According to HSE06, Hf$_4$FePt in P4/mcc, No. 124 has a mean density of states in a window of roughly ±0.4 eV centred on E$_F$ of 0.696 states/eV per atom. At the SOGGA level, Sn substituting for Al in SrGa2Al in Pnma (1 in 8) shows a mean density of states in a window of roughly ±0.4 eV centred on E$_F$ of 0.314 states/eV per atom. At the r2SCAN+D3(BJ) level, S replacing O ($\mathrm{S_{O}}$) (5-fold site) in Ti$_4$O$_5$ in I4/m, No. 87 (1 in 20) shows a mean density of states in a window of roughly ±0.4 eV centred on E$_F$ of 0.454 states/eV per atom. According to r²SCAN, F substituting for S in NbS in P-3m1 (1 in 18) has a mean density of states in a window of roughly ±0.4 eV centred on E$_F$ of 0.582 states/eV per atom. According to LDA, Sb replacing As ($\mathrm{Sb_{As}}$) (next to 3 Hf and 3 Y) in Y$_5$Hf$_3$As$_8$ in R$\bar{3}$m, No. 166 (1 in 16) has a mean density of states in a window of roughly ±0.4 eV centred on E$_F$ of 0.330 states/eV per atom. At the PBEsol level, ScHfRuIr in Imm2, No. 44 shows a mean density of states in a window of roughly ±0.4 eV centred on E$_F$ of 0.311 states/eV per atom, a Hill-averaged shear modulus G$_H$ of 94.97 GPa, a VRH-averaged elastic modulus E of 245.9 GPa, an isotropic Poisson ratio (VRH) of 0.294, a longitudinal wave velocity of the polycrystalline aggregate of 4.989 km s⁻¹ and a polycrystalline shear wave velocity of 2.693 km s⁻¹. At the r2SCAN+D3(BJ) level, Nb replacing Hf ($\mathrm{Nb_{Hf}}$) (5-fold site) in Hf$_3$S$_4$Te$_2$ in C2/m, No. 12 (1 in 9) shows a mean density of states in a window of roughly ±0.4 eV centred on E$_F$ of 0.259 states/eV per atom. At the HSE06 level, Pb replacing Ga ($\mathrm{Pb_{Ga}}$) (site 2 of 3) in Ba$_2$Pt$_3$PdGa$_4$ in C222, No. 21 (1 in 12) shows a mean density of states in a window of roughly ±0.4 eV centred on E$_F$ of 0.421 states/eV per atom.